Q: What does DFT-r2SCAN give for the (22-1) surface of Ti6In2O (space group C2/m)?
A: The workfunction is 3.98 eV.

Task: estimate the DFT-HSE06 result for K3BiAs6Se12 (space group P-3, no. 147).
Answer: calculated energy band gap 2.08 eV

Task: estimate the DFT-r2SCAN result for CuAl2-type Ta2Ni.
Answer: crystallographic density Dx 15.09 g/cm^3, energy relative to competing phases -58 meV atom⁻¹, E_coh 7.06 eV/atom and density of states at the Fermi energy 0.84 per eV per atom

Q: What does DFT-r2SCAN give for Hf3GaN (space group Cmcm)?
A: The modulus of rigidity (G) is 105 GPa and the Young's modulus of elasticity is 261 GPa.

Task: estimate the DFT-HSE06 result for KAg3TeSe (space group P-1, no. 2).
Answer: calculated minimum direct energy gap 0.86 eV

Q: What does DFT-r2SCAN give for SrPbTeO6 (space group P312, no. 149)?
A: The average volume per atom is 15.3 Å³/atom.

Q: What does r2SCAN+U+rVV10 give for Li3CuO2F2 (space group Cmmm, no. 65)?
A: The average volume per atom is 8.5 Å³/atom.

Task: estimate the DFT-r2SCAN result for Sm2(CN2)3 (space group C2/m, no. 12) (remark: 4f levels left out).
Answer: calculated minimum direct energy gap 2.93 eV